Task: estimate the PBE0-D3(BJ)/SMD//B3LYP-D4 with 12 explicit outer waters result for the aqueous half-reaction [Cu(NO3)3(H2O)3]⁻ + e⁻ ⇌ [Cu(NO3)3(H2O)]²⁻ + 2 H2O (ligand, in any protonation state: nitrate) (remark: the method's mean absolute error on like measurements is 0.19 V).
Answer: standard electrode potential vs SHE 0.16 V

Q: What does r²SCAN+rVV10 with HSE06 band edges give for Er on Mo's site in 2H-MoSe2 in P63/mmc (with chemical potentials relative to the elements of 0 eV for Er and 0 eV for Mo) (remark: the guest's 4f shell is frozen; not checked against measurements)?
A: The defect formation energy at the valence band maximum (q = +1) is 0.22 eV, the defect formation energy at the valence band maximum (q = 0) is 0.10 eV, the defect formation energy at the valence band maximum (q = -1) is 0.44 eV, the defect formation energy at the valence band maximum (q = -2) is 1.21 eV, the defect formation energy at the valence band maximum (q = -3) is 2.47 eV and the defect formation enthalpy with the Fermi energy at midgap is -0.26 eV.

Q: What does HSE06 on r²SCAN geometries give for an O atom (bonded to 2 In and 2 Zn; 3.98 Å from the defect) at interstitial H (charge -1; as a hydroxyl; nearest metals Zn at 2.6 Å, Zn at 2.6 Å, In at 2.6 Å, In at 2.6 Å and Ga at 2.7 Å) in amorphous In-Ga-Zn oxide (In:Ga:Zn = 5:1:3) (remark: such values missed their lab check; a learned potential made the glass; metals trap two of the electrons, and in HSE06 such forms are almost never as stable as charge +1; includes a lasting rearrangement of the glass)?
A: The C_Q (e²qQ/h) of ¹⁷O is 3.06 MHz.

Q: What does r²SCAN give for rhenium solute at the Σ5 (210)[001] coincidence-site-lattice symmetric tilt boundary in bcc tungsten (1 solute atom per 0.90 nm²) (remark: only its sign was checked against measurements)?
A: The effect of solute on work of separation, per solute atom, Rice-Wang (positive = cohesion-enhancing, negative = embrittling), without solute rearrangement to other surface sites is 0.17 eV and the Δ(2γ_int), solute left at its as-cleaved site is 0.03 J m-2.

Q: What does PBE0-D3(BJ)/SMD//B3LYP-D4 with 12 explicit outer waters give for ligand exchange between [Ta(C2H3O2)(OH)5]⁻ and C2H4O2 yielding [TaO(C2H3O2)2(OH)2(H2O)]⁻ and H2O in aqueous solution (ligand, in any protonation state: acetate) (remark: not checked against measurements, and ωB97M-V/SMD's mean absolute error on binding constants is 2.5 log units)?
A: The decadic logarithm of K_eq at 25 °C is 1.7.

Task: estimate the r²SCAN+rVV10 result for one Sc atom on free-standing monolayer 1H-WSe2 with a vacancy of one W and three of its Se neighbours (cut from the upper face) (remark: this method missed its lab check).
Answer: E_bind at the most favourable binding site, free-atom reference, positive when bound 6.37 eV, ΔE_TS for atom permeation, referenced to the gas-phase atom -5.96 eV, relative energy of the deepest site (zero: Sc atom in its bulk) -2.18 eV, saddle-point energy for Sc permeation through the sheet, relative to bulk Sc -1.76 eV, most favourable site energy, adatom on the perfect sheet taken as zero -4.80 eV and energy of the penetration transition state referenced to the adatom on the pristine sheet -4.38 eV

Q: What does r²SCAN+rVV10 give for the reaction Si-O + NH3 → Si-NH2 + H-O of one molecule with one Si-O bond in SiO2 (amorphous, low density) (at one 1.63 Å bond picked for a low transition state and for a low product, with the attacked Si bonded to 4 O, and the leaving O to 2 Si at an angle of 160° to the bond, in the product) (remark: the glass is a bond-switching model)?
A: The Si(attacked)–O(leaving) distance is 3.26 Å, the d(Si–N) between the attacked atom and the N from the molecule is 1.70 Å, the internuclear distance r from the transferred H to the N of the attacking molecule is 1.75 Å and the r(leaving O···transferred H) is 0.99 Å.

Q: What does HSE give for La on Zr's site next to Ti on Zr's site in monoclinic ZrO2 in P21/c (charge 0, spin 1/2, about C1 symmetry, nucleus: O with 1 O at 2.16 Å and 3 Zr at 2.16 to 2.20 Å, with the most spin) (remark: a lower, rearranged state exists)?
A: The Fermi contact hyperfine coupling a_iso of ¹⁷O is -64.0 MHz, the ¹⁷O dipolar hyperfine coupling T (A∥ = a_iso + 2T) is -101 MHz, the C_Q(¹⁷O) is -9.74 MHz, the asymmetry parameter of the electric-field-gradient (EFG) tensor is 0.11, the ∫(ρ↑ − ρ↓) dV over the atom's Voronoi cell is 0.633 electrons and the integrated s spin density inside the atomic PAW sphere is 0.012 electrons.

Q: What does r²SCAN-D4//ωB97X-D3(BJ) give for the reactant complex of the gas-phase abstraction Ru(MeCp)2 + O → Ru(cyclo[C(CH2)CHCHCHCH])(MeCp) + OH (on the triplet surface) (remark: not checked against measurements)?
A: The enthalpy at 298 K with respect to the infinitely separated reactants is -72.8 kJ mol⁻¹.

Q: What does LAK on r²SCAN geometries give for 3C-SiC (F-43m) with Be on 6.25% of the Si sites (3.0×10²¹ cm⁻³) (periodic array of neutral dopants, at the undoped r2SCAN lattice, site symmetry -43m, no spin-orbit coupling) (remark: not checked against measurements; another form is close in energy, and other methods may prefer it; the band is ill-defined at some k-points; the Fermi level is uncertain)?
A: The Fermi level position below the valence band maximum is 0.433 eV and the Fermi level position below the conduction band minimum is 2.523 eV.

Q: What does harmonic transition-state theory on RPBE//rev-vdW-DF2 give for SiH3SiH* → SiH3* + SiH* on the Si-terminated ZrSi2(021) surface (c < a < b) (remark: the barrier may be far too high, as the path may not begin at the reactant's lowest pose; the path may not begin at the reactant's pose)?
A: The common logarithm of the rate constant of the back reaction in s⁻¹ per site, at 300 °C and unit coverages is 2.3.

Task: estimate the r²SCAN+rVV10 result for a gain peak (mostly the Ge-H stretch of GeH bonded to three Ge) in the infrared difference spectrum (after less before, reacting groups only, field normal to the surface, 20 cm-1 line width) of the step AsH3(g) → AsH2* + H* (at the two atoms of one dimer (bare Ge and bare Ge)) on clean Si(001)-2×1, with its top two layers of Ge (2.4 nm² cell) (remark: not checked against measurements; the product may have lower forms).
Answer: increase in infrared intensity per cell (equivalent single line of the same height) 18 km/mol